{"formula": "Pd6Ac2Si", "sg": "P4mm, no. 99", "xc": "r2SCAN meta-GGA", "crystal density [g/cm^3]": 10.49, "energy relative to the most stable decomposition products [meV/atom]": 29, "cohesive energy E_c [eV atom⁻¹]": 4.87, "density of states at the Fermi level [per eV per atom]": 0.45}
{"formula": "BiI3O9", "sg": "P21/c, no. 14", "xc": "r2SCAN meta-GGA", "crystal density [g/cm^3]": 5.97, "energy relative to the most stable decomposition products [meV/atom]": -14, "cohesive energy E_c [eV atom⁻¹]": 2.95}
{"formula": "ScLaN2", "sg": "R-3m, no. 166", "xc": "r2SCAN meta-GGA", "crystal density [g/cm^3]": 5.95, "energy relative to the most stable decomposition products [meV/atom]": 197, "cohesive energy E_c [eV atom⁻¹]": 6.04}
{"formula": "FeNi8O9", "sg": "I4/mmm, no. 139", "xc": "r2SCAN+U", "crystal density [g/cm^3]": 6.67, "energy relative to the most stable decomposition products [meV/atom]": 22}
{"formula": "TaZr2Al2N6", "sg": "R-3m, no. 166", "case": "spin polarisation off", "xc": "r2SCAN meta-GGA", "crystal density [g/cm^3]": 6.76, "cohesive energy E_c [eV atom⁻¹]": 6.44, "density of states at the Fermi level [per eV per atom]": 0.268}
{"formula": "Ta2Te3", "sg": "R-3m, no. 166", "xc": "r2SCAN meta-GGA", "crystal density [g/cm^3]": 9.52, "energy relative to the most stable decomposition products [meV/atom]": 249, "cohesive energy E_c [eV atom⁻¹]": 4.72}
{"formula": "NiLu", "sg": "Pm-3m, no. 221", "xc": "r2SCAN meta-GGA", "crystal density [g/cm^3]": 11.00, "energy relative to the most stable decomposition products [meV/atom]": 37, "cohesive energy E_c [eV atom⁻¹]": 4.87, "density of states at the Fermi level [per eV per atom]": 0.61}
{"formula": "Hf4Te5", "sg": "P63/mmc", "xc": "r2SCAN+D3", "crystal density [g/cm^3]": 9.88, "energy relative to the most stable decomposition products [meV/atom]": 63, "density of states at the Fermi level [per eV per atom]": 0.35}
{"formula": "Al5Ga2Ru6Li4", "sg": "I4/mmm, no. 139", "xc": "r2SCAN+rVV10", "crystal density [g/cm^3]": 6.07, "energy relative to the most stable decomposition products [meV/atom]": 32, "cohesive energy E_c [eV atom⁻¹]": 4.69, "density of states at the Fermi level [per eV per atom]": 0.64}
{"formula": "MnFe6Al3", "sg": "P21/m", "xc": "r2SCAN meta-GGA", "crystal density [g/cm^3]": 6.24, "energy relative to the most stable decomposition products [meV/atom]": 69, "cohesive energy E_c [eV atom⁻¹]": 4.35, "density of states at the Fermi level [per eV per atom]": 0.49}
{"formula": "TaTiSrKN4", "sg": "P4/nmm, no. 129", "xc": "r2SCAN meta-GGA", "crystal density [g/cm^3]": 5.39, "cohesive energy E_c [eV atom⁻¹]": 5.57}
{"formula": "K2PbSnCl6", "sg": "P21/c", "xc": "r2SCAN+rVV10", "crystal density [g/cm^3]": 3.39, "energy relative to the most stable decomposition products [meV/atom]": 33, "cohesive energy E_c [eV atom⁻¹]": 3.34}